Calculated properties

IrCoPtSi6 [P3m1], at 4.5 GPa / SCAN / cell volume per atom: 14.1 Å3/atom
hafnium niobium chromium nitride Hf3Nb3CrN7 [#8], biaxial ε∥ = +0.75%, (010) plane / SevenNet-0 (machine-learned potential) / cell volume per atom: 11.2 Å3/atom
Pd3In2CuSn2 [Pmm2] / MACE-MPA-0 (machine-learned potential) (remark: doubtful: it relaxed to a cell whose proportions differ from the given one's by over 8%) / cell volume per atom: 19.9 Å3/atom
ordered Sn0.25Ge0.75O [#6] / rev-vdW-DF2 / cell volume per atom: 16.7 Å3/atom